First-principles data

ωB97M-V//r2SCAN+rVV10 predicts that AlMe3 adsorbed on Si(111), with one CH3 on each top Si atom (adsorbed without dissociation, 0.87/nm²) (remark: not checked against measurements) has an Ead with ½ E(Al2Me6) as the gas-phase reference of -0.02 eV.